ZnGa2SiAs4 in I-42m, +2% biaxial (100) strain at constant perpendicular cell length by HSE06 hybrid DFT → minimum optical phonon frequency ω_min at the Γ point (imaginary modes negative) 83.52 1/cm